Simulation summary

formula & space group & method & remark & result \\
\hline
Au$_2$F$_5$Pd & C2/m & PBEsol & - & density 7.686 g/cm³; mean distance to the nearest neighbour 2.039 Å; lattice constant a 6.592 Å; lattice constant b 10.61 Å; lattice constant c 4.162 Å; β of the conventional cell 117.9 ° \\
yttrium tantalate (YTaO$_4$) & P$\bar{4}$m2 & r2SCAN & doubtful & mean electron mass 0.74 electron masses \\